CaRh2TlSn (I4mm), at 5 GPa; HSE12s; calculated energy band gap: 0.00 eV
Cu2InBS4 (I-4); DD-r2SCANH; calculated Eg^dir: 2.568 eV
SrSn2SbAs (C2/m); optB88-vdW; volume per atom: 32.4 A^3/atom
LaScCN2O2 (P3m1); WC (remark: doubtful); CBM effective mass: 1.60 mₑ
Pd2InAl2 (C2/m); r2SCAN; mean density of states in a window of roughly ±0.4 eV centred on EF: 0.254 states/eV per atom; highest Γ-point phonon frequency of the simulation cell: 328.9 cm⁻¹
TlSrSCl (R3m); r2SCAN (remark: without LO-TO splitting); highest phonon wavenumber at q = 0 (without LO–TO splitting): 227 cm⁻¹
CNH6F (R3m), +1.5% biaxial strain in the (0001) plane; r2SCAN+D3(BJ); softest optical mode frequency at q = 0 (negative if unstable): 123.5 cm⁻¹
Pt2Te2SeS (Pm); LDA (remark: doubtful: it relaxed to a cell whose proportions differ from the given one's by over 8%); mean density of states in a window of roughly ±0.2 eV centred on EF: 0.345 states/eV per atom